DFT results

| Crystal | Space group | Case | Method | Remark | Result |
|---|---|---|---|---|---|
| MgO | Fm-3m | F on O's site next to a vacancy of Mg, charge +1, spin 1, about Cs symmetry, nucleus: O with 5 Mg at 2.13 to 2.24 Å, 2.96 Å from the atom with the most spin | HSE06 hybrid DFT | HSE06, which gave the structure, may spread the hole too far | ¹⁷O isotropic hyperfine coupling constant -22.4 MHz; anisotropic part b of the ¹⁷O hyperfine interaction (A∥ = a_iso + 2b) -54.8 MHz; oxygen-17 quadrupole coupling constant (QCC) -13.8 MHz; η 0.05; local spin population from Voronoi analysis 0.740 electrons; Ns↑ − Ns↓ in the atom's PAW sphere 0.011 electrons |
| zircon (ZrSiO4) | - | F_O-Va_O associate, charge 0, spin 1/2, about Cs symmetry, nucleus: O with 1 Si at 1.63 Å and 2 Zr at 2.14 to 2.29 Å, 5.11 Å from the atom with the most spin | r2SCAN on HSE06 geometries | this charge is never the stable one; in a test radical the isotropic part was over 25% off the all-electron value | ¹⁷O isotropic hyperfine coupling constant -9.66 MHz; anisotropic part b of the ¹⁷O hyperfine interaction (A∥ = a_iso + 2b) -1.07 MHz |
| zircon-type HfSiO4 | - | P_Si-P_Si associate, charge -1, spin 1/2, about C1 symmetry, nucleus: O with 1 P at 1.58 Å and 2 Hf at 2.17 to 2.35 Å, 3.15 Å from the atom with the most spin | HSE06 hybrid DFT | this charge is never the stable one | ¹⁷O isotropic hyperfine coupling constant -17.6 MHz; anisotropic part b of the ¹⁷O hyperfine interaction (A∥ = a_iso + 2b) -3.05 MHz; oxygen-17 quadrupole coupling constant (QCC) -5.58 MHz; η 0.64; local spin population from Voronoi analysis 0.020 electrons; Ns↑ − Ns↓ in the atom's PAW sphere 0.002 electrons |
| rutile GeO2 | No. 136 | point defect Ag_Ge, charge -1, spin 1, about D2h symmetry, nucleus: O with 2 Ge at 1.82 to 1.84 Å and 1 Ag at 2.06 Å, 2.06 Å from the atom with the most spin, mean of 4 alike | HSE06 hybrid DFT | - | ¹⁷O isotropic hyperfine coupling constant -41.6 MHz; anisotropic part b of the ¹⁷O hyperfine interaction (A∥ = a_iso + 2b) -15.2 MHz; oxygen-17 quadrupole coupling constant (QCC) 8.23 MHz; η 0.43; local spin population from Voronoi analysis 0.169 electrons; Ns↑ − Ns↓ in the atom's PAW sphere 0.011 electrons |
| HfZrO4 | No. 7 | point defect Rh_Hf, polar orthorhombic phase, Hf and Zr in alternate (001) planes, charge 0, spin 1/2, about C1 symmetry, nucleus: O with 1 Rh at 2.07 Å, 2 Zr at 2.13 to 2.25 Å and 1 Hf at 2.35 Å, 2.07 Å from the atom with the most spin | DD-PBE0 on HSE06 geometries | - | ¹⁷O isotropic hyperfine coupling constant -25.4 MHz; anisotropic part b of the ¹⁷O hyperfine interaction (A∥ = a_iso + 2b) -16.2 MHz; oxygen-17 quadrupole coupling constant (QCC) -4.56 MHz; local spin population from Voronoi analysis 0.095 electrons |
| β-Ga2O3 | C2/m | In on Ga's site next to a vacancy of Ga, charge -1, spin 1, on the Ga site with 4 O at a mean 1.84 Å and the Ga site with 6 O at a mean 2.00 Å, about Cs symmetry, nucleus: O with 2 Ga at 1.98 Å, with the most spin | PBEsol on HSE06 geometries | - | ¹⁷O isotropic hyperfine coupling constant -13.3 MHz; anisotropic part b of the ¹⁷O hyperfine interaction (A∥ = a_iso + 2b) -54.1 MHz; oxygen-17 quadrupole coupling constant (QCC) -10.5 MHz; local spin population from Voronoi analysis 0.750 electrons |
| α-Al2O3 | - | Mg_Al-Y_Al associate, charge +2, spin 3/2, about C1 symmetry, nucleus: O with 2 Al at 1.91 to 1.92 Å, 1 Mg at 2.00 Å, 1 Y at 2.12 Å and 1 O at 2.18 Å, 2.62 Å from the atom with the most spin | DD-PBE0 on HSE06 geometries | - | ¹⁷O isotropic hyperfine coupling constant -24.4 MHz; anisotropic part b of the ¹⁷O hyperfine interaction (A∥ = a_iso + 2b) -15.6 MHz; oxygen-17 quadrupole coupling constant (QCC) -4.56 MHz; local spin population from Voronoi analysis 0.286 electrons |
| tetragonal SrTiO3 | - | point defect Ir_Ti, charge 0, spin 1/2, about C1 symmetry, nucleus: O with 2 Ti at 1.88 to 2.03 Å and 2 Sr at 2.67 to 2.69 Å, 4.44 Å from the atom with the most spin | DD-PBE0 on HSE06 geometries | some of the distortion may be the host's own | ¹⁷O isotropic hyperfine coupling constant -0.82 MHz; anisotropic part b of the ¹⁷O hyperfine interaction (A∥ = a_iso + 2b) -1.34 MHz; oxygen-17 quadrupole coupling constant (QCC) -0.87 MHz; local spin population from Voronoi analysis 0.008 electrons |